First-principles data

| Compound | Space group | System | Theory | Result |
|---|---|---|---|---|
| cadmium mercury zinc selenide CdHg3Zn4Se8 | P3m1 | lattice parameters set to CdHg3Zn4S8 values | r2SCANh | computed minimum direct band gap 0.963 eV |
| Pd8SeS | P-4 | +1.6% [100] uniaxial strain | SevenNet-l3i5 (machine-learned potential) | ΔE vs. the undeformed cell 1.229 meV per atom; uniaxial stress (tension positive) 1.554 GPa |